Relaxed structures from a DFT study of these cases:
- an O vacancy with added NH near the interface of Al2O3 on Al0.25Ga0.75N(0001)
- an O vacancy near the interface of Al2O3 on Al0.25Ga0.75N(0001)

They can include metastable forms and reference structures, such as a clean host or a free molecule. Learned potentials proposed many of the starting structures, and made any amorphous part.

A periodic cell (Al71Ga56H5N76O78), relaxed in r2SCAN:
286
Lattice="11.4785 0 0 -0.4415 11.47 0 -0.3357 -0.4538 23.5157" pbc="T T T"
N 3.49 0.886 0.016
N 5.576 3.178 0.039
N 2.527 3.999 0.123
N 10.947 4.796 0.113
N 7.842 5.495 0.067
N 0.799 10.091 0.062
N 0.354 1.682 0.196
N 8.721 2.398 0.15
N 4.71 6.29 0.204
N 6.919 8.593 0.185
N 6.534 0.164 0.315
N 1.733 7.081 0.276
N 10.039 7.844 0.325
N 3.946 9.329 0.256
N 9.112 10.921 0.33
Al 5.173 1.458 0.727
Ga 2.179 2.178 0.723
Ga 10.473 3.006 0.747
Ga 7.347 3.72 0.687
Ga 4.32 4.464 0.767
Ga 1.217 5.254 0.803
Ga 9.569 6 0.809
Ga 6.538 6.763 0.781
Al 3.484 7.573 0.845
Ga 2.563 10.623 0.76
Ga 10.954 11.339 0.806
Al 8.281 0.719 0.88
Ga 0.353 8.352 0.85
Ga 8.665 9.091 0.899
Al 5.663 9.836 0.86
N 5.168 1.391 2.671
N 2.149 2.167 2.699
N 10.512 2.968 2.701
N 7.394 3.725 2.686
N 4.312 4.489 2.726
N 6.519 6.798 2.736
N 3.394 7.559 2.732
N 5.657 9.892 2.747
N 2.548 10.668 2.721
N 10.945 11.371 2.749
N 8.236 0.682 2.759
N 1.236 5.303 2.756
N 9.608 6.013 2.763
N 0.391 8.306 2.791
N 8.721 9.09 2.816
Al 6.499 0.183 3.34
Al 3.44 0.931 3.336
Ga 5.635 3.192 3.318
Ga 2.544 3.974 3.34
Ga 3.866 9.363 3.346
Ga 0.362 1.697 3.352
Ga 8.732 2.474 3.351
Ga 10.947 4.744 3.377
Ga 7.828 5.501 3.356
Ga 4.748 6.282 3.351
Al 1.679 7.044 3.373
Ga 10.066 7.806 3.38
Ga 6.948 8.579 3.405
Ga 0.805 10.114 3.395
Ga 9.16 10.891 3.391
N 6.519 0.177 5.241
N 3.404 0.894 5.254
N 0.311 1.72 5.311
N 8.783 2.473 5.311
N 5.643 3.211 5.276
N 2.542 3.974 5.294
N 10.927 4.702 5.337
N 7.81 5.542 5.311
N 4.794 6.313 5.309
N 1.663 7.034 5.271
N 10.034 7.838 5.331
N 3.838 9.386 5.298
N 0.825 10.125 5.342
N 9.171 10.837 5.345
N 6.988 8.56 5.356
Ga 8.284 0.678 5.925
Ga 5.174 1.428 5.902
Ga 2.097 2.19 5.943
Al 10.503 2.955 5.945
Ga 7.414 3.728 5.912
Ga 4.318 4.503 5.886
Ga 1.222 5.252 5.947
Ga 9.608 6.024 5.914
Al 6.529 6.804 5.908
Ga 3.427 7.58 5.912
Ga 0.346 8.325 5.935
Al 8.734 9.084 5.929
Ga 5.631 9.866 5.915
Al 2.55 10.63 5.925
Ga 11.388 -0.084 5.959
N 4.271 4.491 7.827
N 6.536 6.805 7.795
N 8.756 9.096 7.826
N 2.569 10.605 7.826
N -0.056 -0.052 7.919
N 8.286 0.702 7.885
N 5.161 1.443 7.854
N 2.059 2.226 7.923
N 10.499 2.901 7.857
N 7.44 3.692 7.864
N 1.255 5.223 7.923
N 9.626 6.01 7.854
N 3.432 7.623 7.863
N 0.349 8.315 7.884
N 5.585 9.873 7.865
Ga 5.63 3.235 8.438
Ga 4.756 6.296 8.406
Ga 6.965 8.617 8.438
Ga 6.502 0.19 8.503
Ga 3.396 0.92 8.511
Al 0.332 1.688 8.541
Al 8.751 2.445 8.463
Al 2.575 3.968 8.478
Ga 10.911 4.717 8.502
Ga 7.849 5.516 8.452
Ga 1.68 7.051 8.505
Ga 10.06 7.79 8.504
Al 3.856 9.374 8.473
Ga 0.81 10.093 8.536
Ga 9.197 10.883 8.5
N 8.78 2.462 10.349
N 4.764 6.278 10.319
N 5.605 3.272 10.379
N 2.656 3.98 10.391
N 7.83 5.523 10.39
N 6.946 8.705 10.377
N 3.855 9.41 10.372
N 9.218 10.885 10.448
N 6.459 0.204 10.468
N 3.368 0.89 10.483
N 0.306 1.682 10.492
N 10.884 4.691 10.472
N 1.693 7.028 10.478
N 10.065 7.756 10.452
N 0.853 10.045 10.504
Ga 7.41 3.715 10.91
Ga 1.237 5.2 10.889
Ga 6.519 6.865 10.925
Ga 5.123 1.516 11.029
Al 10.462 2.93 11.046
Al 4.385 4.568 10.985
Ga 3.497 7.589 10.981
Ga 8.757 9.106 10.997
Al 5.596 9.903 10.986
Ga 8.281 0.682 11.065
Ga 2.086 2.231 11.066
Ga 0.343 8.255 11.143
Al 2.556 10.598 11.116
Ga -0.055 -0.18 11.182
Ga 9.546 6.001 11.168
H 8.304 0.697 12.6
O 1.163 5 12.723
O 5.349 9.873 12.729
O 7.335 3.389 12.755
O 4.732 4.769 12.757
N 6.602 7.176 12.756
O 3.81 7.467 12.799
O 9.09 8.982 12.822
O 4.731 2.026 12.853
O 10.41 2.979 12.874
O 2.607 10.793 12.915
O 1.868 2.43 12.99
O 9.083 6.098 13.012
O -0.228 10.745 12.991
O 0.24 7.891 13.053
H 6.494 6.247 13.156
Al 5.685 3.382 13.63
Al 8.225 7.656 13.573
Al 8.763 2.85 13.746
Al 0.515 3.571 13.678
Al 5.304 8.267 13.704
Al 3.944 6.021 13.822
Al 0.827 6.382 13.785
Al 4.187 10.716 13.826
Al 10.599 9.221 13.946
Al 3.313 2.176 13.991
Al 1.152 11.176 14.194
O 8.686 1.281 14.623
O -0.348 5.348 14.619
O 2.376 6.162 14.684
O 5.543 0.392 14.816
O 4.137 3.553 14.845
Al 9.349 5.69 14.805
O 6.965 8.57 14.771
O 5.074 6.752 14.942
O 4.238 9.295 14.869
O 3.086 0.711 15.011
O 9.603 7.595 14.992
O 0.433 0.808 15.063
O 6.68 2.909 15.088
O 9.028 3.943 15.059
O 0.756 9.666 15.126
O 9.48 10.193 15.124
Al 10.162 0.448 15.265
Al 7.042 1.083 15.439
O 0.87 3.353 15.411
O 7.517 5.845 15.509
Al 8.003 9.546 15.856
Al 6.51 7.236 16.013
Al 7.497 4.134 16.184
Al -0.107 4.738 16.347
Al 4.504 0.758 16.356
Al 2.34 6.354 16.45
O 7.274 11.019 16.42
Al 0.554 1.927 16.558
Al 4.347 3.873 16.589
Al 4.027 9.029 16.562
O 2.507 8.105 16.742
O 10.306 1.278 16.79
O 9.74 5.689 16.817
Al 0.991 9.131 16.779
O 0.729 6.137 16.927
Al 9.652 7.473 16.915
O 6.144 1.34 17.039
O 7.991 8.164 16.989
O 3.815 2.276 17.134
O 5.93 4.427 17.231
O 5.311 7.95 17.226
O 3.266 5.12 17.303
O 10.809 8.784 17.3
O 3.947 10.663 17.297
O -0.21 3.405 17.556
O 8.485 3.702 17.67
Al 7.157 0.297 17.941
O 1.51 1.324 17.996
Al 9.607 2.385 17.959
O 1.57 9.815 18.37
Al 9.076 5.248 18.56
O 8.479 1.114 18.664
Al 3.269 2.238 18.815
O 9.727 7.118 18.864
Al 5.066 7.582 18.947
Al 10.274 9.208 18.978
Al 1.518 -0.079 19.108
Al 5.889 4.547 19.054
O 5.896 10.708 19.092
O 2.102 3.592 19.215
O 8.676 10.021 19.205
Al 4.08 10.573 19.217
O -0.636 10.923 19.187
Al 0.275 3.361 19.34
Al 2.925 5.221 19.252
O 4.649 5.92 19.311
O 3.741 8.733 19.264
O 1.693 6.565 19.372
O 3.398 0.53 19.473
O 10.555 2.061 19.488
O 4.787 3.192 19.531
O 10.64 4.842 19.498
Al 1.945 8.369 19.529
Al 9.842 0.391 19.567
O 7.526 5.126 19.575
Al -0.178 6.573 19.689
Al 7.103 9.604 19.723
O 6.495 8.01 19.807
O 0.119 8.429 19.952
O 1.578 -0.34 21.023
O 6.706 1.988 21.218
O 0.541 3.523 21.222
O 3.039 5.036 21.179
O 3.981 10.531 21.194
O 9.287 0.524 21.294
O 2.044 8.591 21.349
O 3.4 2.204 21.43
Al 5.221 2.85 21.419
O 5.789 4.675 21.423
O 8.926 3.764 21.47
Al 7.585 5.045 21.514
O 10.816 6.288 21.456
O 7.227 9.676 21.495
Al 3.179 0.377 21.552
O 8.014 6.841 21.605
O 4.817 7.557 21.597
O 10.014 9.195 21.617
Al 0.468 9.519 21.629
Al 10.586 4.464 21.711
Al 8.326 2.034 21.768
Al 2.233 3.553 21.757
Al 6.62 7.991 21.755
Al 4.464 5.811 21.853
Al 3.667 8.922 21.907
Al 9.625 7.457 22.014
Al 8.74 10.392 22.028
H 0.014 1.205 22.69
H 6.226 -0.308 22.805
H 1.362 6.649 22.771

A periodic cell (Al71Ga56H5N76O78, charge +1, net moment 1 μB), relaxed in r2SCAN:
286
Lattice="11.4785 0 0 -0.4415 11.47 0 -0.3357 -0.4538 23.5157" pbc="T T T"
N 3.481 0.893 0.021
N 5.569 3.184 0.051
N 2.519 4.006 0.126
N 10.938 4.802 0.115
N 7.833 5.502 0.075
N 0.791 10.098 0.067
N 0.344 1.69 0.201
N 8.71 2.406 0.158
N 4.702 6.297 0.208
N 6.911 8.6 0.19
N 6.525 0.17 0.32
N 1.725 7.088 0.28
N 10.03 7.85 0.331
N 3.938 9.335 0.258
N 9.103 10.928 0.335
Al 5.163 1.462 0.73
Ga 2.171 2.184 0.724
Ga 10.464 3.014 0.749
Ga 7.337 3.727 0.69
Ga 4.31 4.474 0.766
Ga 1.208 5.262 0.803
Ga 9.56 6.008 0.81
Ga 6.528 6.772 0.782
Al 3.475 7.581 0.846
Ga 2.555 10.63 0.76
Ga 10.945 11.345 0.808
Al 8.271 0.725 0.884
Ga 0.344 8.36 0.852
Ga 8.655 9.099 0.901
Al 5.654 9.843 0.861
N 5.16 1.396 2.678
N 2.142 2.172 2.702
N 10.504 2.974 2.707
N 7.387 3.73 2.694
N 4.305 4.494 2.728
N 6.514 6.802 2.74
N 3.388 7.563 2.736
N 2.542 10.672 2.724
N 8.229 0.687 2.765
N 1.229 5.308 2.758
N 9.603 6.018 2.769
N 0.384 8.311 2.796
N 8.715 9.095 2.821
N 5.651 9.896 2.75
N 10.938 11.376 2.753
Al 6.492 0.187 3.343
Al 3.432 0.935 3.338
Ga 5.625 3.194 3.319
Ga 2.536 3.977 3.341
Ga 3.86 9.369 3.347
Ga 0.356 1.701 3.355
Ga 8.725 2.477 3.356
Ga 10.942 4.749 3.38
Ga 7.822 5.506 3.358
Ga 4.742 6.287 3.351
Al 1.673 7.048 3.375
Ga 10.061 7.812 3.382
Ga 6.942 8.585 3.406
Ga 0.8 10.12 3.397
Ga 9.155 10.896 3.393
N 6.514 0.18 5.246
N 3.398 0.898 5.256
N 0.306 1.723 5.315
N 8.778 2.476 5.316
N 5.638 3.214 5.279
N 2.536 3.978 5.294
N 10.923 4.706 5.342
N 7.806 5.544 5.315
N 4.788 6.316 5.31
N 1.657 7.037 5.275
N 10.029 7.84 5.336
N 3.833 9.39 5.301
N 0.819 10.128 5.346
N 9.166 10.841 5.349
N 6.983 8.564 5.36
Ga 8.277 0.681 5.927
Ga 5.167 1.43 5.904
Ga 2.092 2.193 5.946
Ga 7.407 3.732 5.914
Ga 4.311 4.508 5.886
Ga 9.601 6.029 5.917
Al 6.523 6.81 5.907
Ga 3.421 7.585 5.912
Ga 0.341 8.33 5.938
Al 8.727 9.089 5.931
Ga 5.625 9.87 5.917
Al 2.545 10.635 5.928
Ga 11.383 -0.08 5.962
Al 10.498 2.958 5.95
Ga 1.217 5.257 5.95
N 4.268 4.491 7.827
N 6.533 6.806 7.798
N 8.754 9.096 7.832
N 2.566 10.606 7.829
N -0.058 -0.052 7.923
N 8.284 0.702 7.889
N 5.158 1.443 7.856
N 2.057 2.228 7.925
N 10.496 2.903 7.862
N 7.437 3.692 7.868
N 1.251 5.225 7.926
N 9.622 6.011 7.86
N 3.429 7.624 7.864
N 0.348 8.316 7.888
N 5.585 9.873 7.869
Ga 5.625 3.233 8.44
Ga 4.75 6.295 8.404
Ga 6.963 8.617 8.443
Ga 6.5 0.192 8.505
Ga 3.393 0.921 8.515
Al 0.331 1.689 8.546
Al 8.749 2.445 8.465
Al 2.572 3.967 8.481
Ga 10.909 4.716 8.507
Ga 7.844 5.514 8.454
Ga 1.679 7.051 8.508
Ga 10.06 7.791 8.509
Al 3.854 9.377 8.475
Ga 0.809 10.095 8.541
Ga 9.196 10.885 8.503
N 4.765 6.277 10.318
N 8.778 2.459 10.353
N 5.603 3.271 10.378
N 2.655 3.982 10.393
N 7.828 5.521 10.394
N 6.946 8.7 10.385
N 3.856 9.412 10.374
N 6.458 0.204 10.472
N 3.365 0.891 10.486
N 0.305 1.684 10.495
N 10.881 4.693 10.476
N 1.695 7.029 10.48
N 10.067 7.755 10.456
N 0.853 10.045 10.507
N 9.22 10.883 10.451
Ga 7.407 3.71 10.914
Ga 1.237 5.202 10.896
Ga 6.513 6.865 10.926
Ga 5.118 1.516 11.035
Al 4.383 4.565 10.987
Ga 3.496 7.596 10.982
Ga 8.758 9.107 11.005
Al 5.595 9.905 10.992
Ga 8.278 0.68 11.066
Ga 2.084 2.232 11.073
Al 10.46 2.929 11.053
Al 2.555 10.601 11.121
Ga -0.054 -0.176 11.189
Ga 9.547 6.003 11.176
Ga 0.344 8.26 11.152
H 8.311 0.674 12.603
O 1.167 5.005 12.728
O 5.354 9.867 12.735
O 7.336 3.387 12.756
O 4.741 4.771 12.753
N 6.62 7.147 12.763
O 3.839 7.464 12.793
O 9.094 8.984 12.826
O 4.726 2.031 12.855
O 10.406 2.983 12.877
O 2.61 10.79 12.916
O 1.864 2.435 12.992
O 9.078 6.102 13.016
O -0.226 10.751 12.993
O 0.242 7.893 13.055
H 6.522 6.217 13.163
Al 5.684 3.382 13.633
Al 8.238 7.666 13.597
Al 0.511 3.578 13.684
Al 5.307 8.275 13.722
Al 8.762 2.854 13.752
Al 3.952 6.014 13.824
Al 0.828 6.385 13.792
Al 4.186 10.717 13.83
Al 3.309 2.184 13.995
Al 10.607 9.23 13.955
Al 1.153 11.184 14.201
O 8.683 1.278 14.614
O -0.353 5.344 14.613
O 2.384 6.177 14.681
O 5.542 0.395 14.816
O 4.134 3.567 14.841
Al 9.346 5.689 14.822
O 6.968 8.574 14.768
O 5.09 6.757 14.932
O 4.238 9.296 14.875
O 3.085 0.715 15.009
O 9.603 7.597 14.995
O 0.431 0.812 15.069
O 6.679 2.912 15.088
O 9.025 3.943 15.066
O 0.75 9.669 15.125
O 9.477 10.197 15.125
Al 10.16 0.453 15.268
Al 7.041 1.085 15.441
O 0.872 3.358 15.415
O 7.516 5.848 15.509
Al 8.002 9.554 15.862
Al 6.517 7.241 16.025
Al 7.491 4.136 16.188
Al -0.107 4.742 16.349
Al 4.503 0.764 16.358
Al 2.338 6.366 16.45
O 7.272 11.025 16.424
Al 0.549 1.934 16.564
Al 4.339 3.881 16.59
Al 4.023 9.038 16.571
O 2.503 8.116 16.744
O 10.298 1.29 16.79
O 9.738 5.691 16.815
Al 0.984 9.137 16.782
O 0.722 6.155 16.908
Al 9.652 7.475 16.924
O 6.141 1.347 17.038
O 7.986 8.166 16.987
O 3.809 2.283 17.129
O 5.923 4.436 17.227
O 5.305 7.95 17.226
O 3.257 5.127 17.303
O 10.8 8.794 17.303
O 3.943 10.672 17.301
O -0.213 3.414 17.561
O 8.477 3.71 17.675
Al 7.151 0.305 17.945
O 1.509 1.335 18.002
Al 9.6 2.393 17.963
O 1.561 9.823 18.372
Al 9.069 5.253 18.565
O 8.472 1.123 18.669
Al 3.251 2.241 18.806
O 9.72 7.116 18.861
Al 5.88 4.555 19.049
Al 5.059 7.588 18.951
Al 10.27 9.225 18.979
Al 1.512 -0.072 19.113
O 5.89 10.716 19.095
O 2.096 3.599 19.22
O 8.67 10.029 19.21
Al 4.074 10.581 19.222
O -0.642 10.936 19.189
Al 0.269 3.368 19.346
Al 2.916 5.229 19.255
O 4.641 5.925 19.314
O 3.734 8.74 19.264
O 1.68 6.572 19.368
O 3.391 0.539 19.479
O 10.547 2.069 19.492
O 4.781 3.197 19.528
O 10.631 4.846 19.508
Al 1.936 8.376 19.53
Al 9.834 0.401 19.573
O 7.515 5.132 19.577
Al -0.188 6.581 19.695
Al 7.097 9.613 19.727
O 6.489 8.017 19.809
O 0.108 8.438 19.954
O 1.571 -0.334 21.028
O 6.69 1.989 21.234
O 0.532 3.528 21.228
O 3.029 5.045 21.182
O 3.974 10.537 21.197
O 9.278 0.533 21.3
O 3.395 2.213 21.438
Al 5.205 2.86 21.405
O 5.778 4.679 21.43
O 2.036 8.596 21.351
O 8.913 3.77 21.476
Al 7.574 5.052 21.511
O 10.807 6.296 21.462
O 7.219 9.682 21.5
Al 3.173 0.385 21.552
O 8.005 6.846 21.611
O 4.81 7.564 21.601
O 10.007 9.203 21.625
Al 0.46 9.525 21.63
Al 10.575 4.471 21.706
Al 8.316 2.041 21.772
Al 2.224 3.561 21.756
Al 6.611 7.998 21.755
Al 4.455 5.818 21.852
Al 3.658 8.929 21.907
Al 9.616 7.465 22.017
Al 8.732 10.4 22.031
H 0.003 1.214 22.694
H 6.217 -0.3 22.809
H 1.353 6.657 22.774

A periodic cell (Al71Ga56H5N76O78, charge +2), relaxed in r2SCAN:
286
Lattice="11.4785 0 0 -0.4415 11.47 0 -0.3357 -0.4538 23.5157" pbc="T T T"
N 3.493 0.894 0.027
N 2.529 4.001 0.13
N 10.934 4.792 0.108
N 7.833 5.495 0.093
N 0.791 10.096 0.062
N 0.354 1.684 0.202
N 8.711 2.401 0.179
N 4.7 6.291 0.221
N 6.913 8.588 0.193
N 6.528 0.154 0.34
N 1.725 7.082 0.276
N 10.03 7.847 0.325
N 3.941 9.333 0.254
N 9.104 10.925 0.338
N 5.599 3.17 0.397
Ga 2.177 2.177 0.737
Al 5.159 1.398 0.802
Ga 10.478 3.004 0.754
Ga 7.392 3.733 0.752
Ga 4.287 4.494 0.811
Ga 1.203 5.258 0.799
Ga 9.57 6.009 0.811
Ga 6.531 6.767 0.795
Al 3.471 7.584 0.848
Ga 0.344 8.356 0.849
Ga 2.552 10.621 0.76
Ga 10.948 11.34 0.811
Al 8.273 0.713 0.901
Ga 8.659 9.094 0.905
Al 5.657 9.826 0.87
N 5.16 1.371 2.733
N 2.146 2.166 2.709
N 10.509 2.967 2.712
N 3.387 7.561 2.736
N 2.54 10.667 2.723
N 8.232 0.68 2.779
N 7.401 3.729 2.755
N 4.3 4.494 2.774
N 1.227 5.302 2.755
N 9.605 6.016 2.77
N 6.514 6.798 2.753
N 0.384 8.306 2.791
N 8.717 9.089 2.823
N 5.653 9.886 2.757
N 10.941 11.37 2.754
Ga 5.625 3.182 3.337
Al 6.502 0.166 3.368
Al 3.421 0.921 3.361
Ga 0.358 1.693 3.361
Ga 8.744 2.46 3.376
Ga 2.519 3.971 3.355
Ga 10.941 4.746 3.383
Ga 7.832 5.518 3.377
Ga 4.74 6.298 3.367
Al 1.671 7.045 3.374
Ga 10.065 7.811 3.384
Ga 6.946 8.583 3.414
Ga 3.858 9.366 3.353
Ga 0.799 10.112 3.399
Ga 9.161 10.887 3.4
N 6.518 0.171 5.264
N 3.396 0.891 5.27
N 0.308 1.718 5.318
N 8.781 2.47 5.332
N 5.64 3.21 5.295
N 2.537 3.973 5.304
N 10.924 4.702 5.344
N 7.809 5.541 5.329
N 4.788 6.312 5.319
N 1.657 7.032 5.272
N 10.03 7.835 5.338
N 3.834 9.385 5.304
N 0.821 10.123 5.345
N 6.985 8.56 5.365
N 9.169 10.835 5.353
Ga 8.283 0.67 5.936
Ga 5.169 1.42 5.912
Ga 7.411 3.726 5.924
Ga 4.312 4.503 5.894
Ga 9.609 6.026 5.923
Al 6.524 6.808 5.913
Ga 3.416 7.583 5.915
Ga 0.343 8.326 5.939
Al 8.731 9.084 5.935
Ga 5.625 9.86 5.924
Al 2.544 10.626 5.934
Ga 11.387 -0.086 5.965
Ga 2.091 2.186 5.955
Al 10.506 2.955 5.956
Ga 1.217 5.257 5.954
N 4.27 4.488 7.831
N 6.535 6.801 7.801
N 8.757 9.092 7.835
N 2.567 10.6 7.832
N -0.056 -0.057 7.924
N 8.288 0.697 7.895
N 5.162 1.438 7.861
N 2.059 2.223 7.928
N 10.5 2.899 7.866
N 7.442 3.689 7.874
N 1.253 5.221 7.925
N 9.624 6.007 7.864
N 3.43 7.619 7.862
N 0.35 8.311 7.887
N 5.588 9.867 7.874
Ga 5.627 3.229 8.44
Ga 4.75 6.293 8.404
Ga 6.966 8.613 8.445
Ga 6.502 0.186 8.504
Ga 3.394 0.915 8.516
Al 0.334 1.683 8.548
Al 8.754 2.44 8.466
Al 2.572 3.963 8.482
Ga 10.913 4.713 8.509
Ga 7.846 5.513 8.457
Ga 1.679 7.047 8.508
Ga 10.063 7.788 8.511
Al 3.854 9.37 8.476
Ga 0.809 10.09 8.542
Ga 9.2 10.88 8.503
N 4.768 6.276 10.314
N 8.783 2.451 10.355
N 5.609 3.266 10.374
N 2.659 3.977 10.391
N 7.831 5.52 10.394
N 6.949 8.696 10.383
N 3.858 9.405 10.37
N 6.464 0.2 10.471
N 3.369 0.886 10.483
N 0.309 1.677 10.494
N 10.886 4.689 10.475
N 1.697 7.025 10.477
N 10.071 7.752 10.455
N 0.852 10.04 10.505
N 9.223 10.879 10.453
Ga 7.412 3.708 10.906
Ga 1.243 5.198 10.895
Ga 6.514 6.861 10.926
Ga 5.122 1.511 11.027
Al 10.469 2.925 11.048
Al 4.389 4.563 10.979
Ga 3.497 7.591 10.982
Ga 8.761 9.101 11.005
Al 5.596 9.898 10.988
Ga 8.282 0.675 11.056
Ga 2.088 2.227 11.068
Al 2.556 10.594 11.113
Ga -0.05 -0.181 11.191
Ga 9.553 6.001 11.174
Ga 0.348 8.256 11.15
H 8.317 0.65 12.601
O 7.349 3.383 12.745
O 4.759 4.773 12.738
O 1.18 5.004 12.726
O 5.35 9.862 12.729
O 4.737 2.024 12.845
N 6.615 7.153 12.761
O 3.832 7.453 12.792
O 9.093 8.98 12.824
O 10.419 2.984 12.871
O 2.603 10.775 12.904
O 1.867 2.429 12.987
O 9.088 6.106 13.008
O 0.248 7.893 13.05
O -0.23 10.746 12.995
H 6.521 6.22 13.156
Al 5.694 3.381 13.61
Al 8.23 7.662 13.591
Al 8.777 2.859 13.738
Al 0.522 3.577 13.676
Al 5.302 8.27 13.712
Al 3.957 6.002 13.82
Al 0.842 6.389 13.785
Al 4.179 10.714 13.818
Al 3.317 2.175 13.977
Al 10.604 9.216 13.956
Al 1.154 11.171 14.192
O 8.692 1.277 14.592
O -0.338 5.355 14.615
O 2.39 6.175 14.685
O 5.558 0.384 14.798
O 4.131 3.58 14.804
Al 9.365 5.7 14.799
O 6.966 8.578 14.764
O 5.09 6.751 14.931
O 4.23 9.293 14.866
O 3.1 0.694 14.98
O 9.622 7.606 14.99
O 0.436 0.803 15.073
O 6.688 2.911 15.069
O 9.044 3.948 15.052
O 0.753 9.663 15.128
O 9.478 10.193 15.124
Al 10.162 0.445 15.258
Al 7.049 1.088 15.424
O 0.865 3.356 15.412
O 7.541 5.866 15.468
Al 8.001 9.555 15.857
Al 6.52 7.24 16.009
Al 7.513 4.151 16.142
Al 4.518 0.748 16.321
Al -0.107 4.743 16.345
Al 2.337 6.365 16.449
O 7.282 11.034 16.418
Al 0.528 1.935 16.543
Al 4.338 3.887 16.543
Al 4.02 9.036 16.559
O 10.285 1.29 16.783
O 9.741 5.696 16.815
O 2.502 8.114 16.758
Al 0.985 9.142 16.787
O 0.728 6.142 16.928
Al 9.657 7.482 16.912
O 6.138 1.349 17.023
O 3.796 2.277 17.045
O 7.991 8.165 16.982
O 5.928 4.488 17.132
O 5.31 7.96 17.218
O 3.258 5.114 17.294
O 10.803 8.798 17.314
O 3.938 10.674 17.292
O -0.218 3.411 17.56
O 8.464 3.719 17.661
Al 7.15 0.308 17.931
O 1.514 1.323 17.986
Al 9.59 2.398 17.958
O 1.565 9.831 18.382
Al 9.069 5.263 18.553
O 8.454 1.139 18.678
Al 3.12 2.193 18.654
Al 5.892 4.622 18.918
O 9.718 7.117 18.868
Al 5.061 7.608 18.941
Al 10.259 9.219 18.99
Al 1.5 -0.082 19.134
O 5.883 10.732 19.093
O 2.091 3.583 19.203
Al 2.923 5.221 19.231
O 8.66 10.04 19.213
Al 4.065 10.591 19.209
O -0.65 10.937 19.212
Al 0.256 3.374 19.347
O 4.651 5.938 19.283
O 3.736 8.748 19.269
O 4.8 3.241 19.364
O 1.686 6.564 19.374
O 3.392 0.575 19.477
O 10.547 2.065 19.488
O 10.618 4.84 19.517
Al 1.939 8.372 19.53
Al 9.818 0.404 19.578
O 7.494 5.135 19.562
Al -0.186 6.58 19.697
Al 7.086 9.626 19.734
O 6.486 8.026 19.811
O 0.111 8.437 19.957
O 1.59 -0.317 21.037
Al 5.184 2.891 21.075
O 0.548 3.53 21.227
O 3.048 5.03 21.157
O 3.978 10.543 21.188
O 9.24 0.538 21.303
O 6.618 1.984 21.331
O 2.039 8.601 21.349
O 3.5 2.251 21.473
O 8.889 3.755 21.471
O 5.754 4.627 21.457
Al 7.554 5.035 21.503
O 10.802 6.289 21.462
O 7.21 9.68 21.509
Al 3.206 0.398 21.56
O 7.992 6.824 21.613
O 4.809 7.546 21.605
O 9.998 9.2 21.618
Al 0.464 9.528 21.629
Al 10.569 4.462 21.699
Al 8.286 2.037 21.799
Al 2.244 3.563 21.763
Al 6.608 7.991 21.755
Al 4.452 5.804 21.868
Al 3.663 8.928 21.9
Al 9.609 7.458 22.011
Al 8.724 10.397 22.035
H 0.017 1.209 22.696
H 6.204 -0.303 22.829
H 1.351 6.656 22.77
